Computed values

Q: What does revPBE+D3(BJ) give for ZnGeN2 in Ima2, orthorhombic?
A: The near-Fermi-level density of states (DOS, window half-width ≈ 0.2 eV) is 0.019 states/eV per atom.

Task: estimate the DFT-PBEsol result for SnTiN2 in R-3m, rhombohedral (at 5 GPa).
Answer: near-Fermi-level density of states (DOS, window half-width ≈ 0.2 eV) 0.173 states/eV per atom and average Fermi velocity 2.806 10⁵ m/s

Task: estimate the WC result for VMoN2 in P-3m1, trigonal ((0001) in-plane biaxial strain of +3%).
Answer: near-Fermi-level density of states (DOS, window half-width ≈ 0.2 eV) 0.501 states/eV per atom, average Fermi velocity 4.534 10⁵ m/s, strain energy 33.92 meV per atom and ⟨σ_∥⟩ (tension positive) 19.08 GPa

Q: What does DFT-PBE give for Ni2AgCuAl2 in Amm2 (on the lattice of Ni2AgCuIn2)?
A: The near-Fermi-level density of states (DOS, window half-width ≈ 0.2 eV) is 0.436 states/eV per atom.

Task: estimate the TPSS result for WGeSi in I4mm, tetragonal ((001) in-plane biaxial strain of -1%).
Answer: near-Fermi-level density of states (DOS, window half-width ≈ 0.2 eV) 0.150 states/eV per atom

Q: What does DFT-PBE give for Mg2TiB6 in Cmmm?
A: The near-Fermi-level density of states (DOS, window half-width ≈ 0.2 eV) is 0.222 states/eV per atom.

Q: What does LAK give for FeCoPdCu in Pmmm (-1.5% biaxial strain in the (001) plane)?
A: The near-Fermi-level density of states (DOS, window half-width ≈ 0.2 eV) is 0.510 states/eV per atom, the average Fermi velocity is 4.027 10⁵ m/s, the spin polarization around the Fermi energy is -58.92 % and the largest atomic spin magnetic moment is 3.223 μB.

Q: What does PW91 give for PdNi4 in R-3m, rhombohedral (ferromagnetically ordered)?
A: The near-Fermi-level density of states (DOS, window half-width ≈ 0.2 eV) is 1.593 states/eV per atom, the spin polarization around the Fermi energy is -76.47 % and the largest atomic spin magnetic moment is 0.706 μB.

Task: estimate the DFT-PBE result for Hf2TiMoN4 in P4mm, tetragonal.
Answer: near-Fermi-level density of states (DOS, window half-width ≈ 0.2 eV) 0.493 states/eV per atom

Task: estimate the DFT-PBEsol result for Co4GeTi in P-6m2.
Answer: near-Fermi-level density of states (DOS, window half-width ≈ 0.2 eV) 1.086 states/eV per atom and largest atomic spin magnetic moment 0.003 μB

Task: estimate the DFT (LDA) result for HfVS4 in P-6m2, hexagonal ((0001) in-plane biaxial strain of -0.8%).
Answer: near-Fermi-level density of states (DOS, window half-width ≈ 0.2 eV) 0.405 states/eV per atom, spin polarization around the Fermi energy -46.61 % and largest atomic spin magnetic moment 0.644 μB

Task: estimate the DFT-PBE result for PdIr in R-3m, rhombohedral.
Answer: near-Fermi-level density of states (DOS, window half-width ≈ 0.2 eV) 1.289 states/eV per atom and average Fermi velocity 3.883 10⁵ m/s

Q: What does DFT-r2SCAN give for Pt2Pd2GeSi3 in Pm, monoclinic (-1.2% uniaxial strain parallel to [100])?
A: The near-Fermi-level density of states (DOS, window half-width ≈ 0.2 eV) is 0.253 states/eV per atom, the strain energy is 1.202 meV per atom and the uniaxial normal stress (compression negative) is -2.216 GPa.

Task: estimate the DFT-r2SCAN result for YAu2Tl in Fm-3m, cubic (at 1.5 GPa).
Answer: near-Fermi-level density of states (DOS, window half-width ≈ 0.2 eV) 0.414 states/eV per atom and average Fermi velocity 9.025 10⁵ m/s

Q: What does PW91 give for RuIr in R-3m, rhombohedral?
A: The near-Fermi-level density of states (DOS, window half-width ≈ 0.2 eV) is 0.895 states/eV per atom and the average Fermi velocity is 7.078 10⁵ m/s.

Q: What does DFT-r2SCAN give for Ti2GaB in P6_3/mmc, hexagonal (constrained to the Ti2GaC lattice)?
A: The near-Fermi-level density of states (DOS, window half-width ≈ 0.2 eV) is 0.573 states/eV per atom.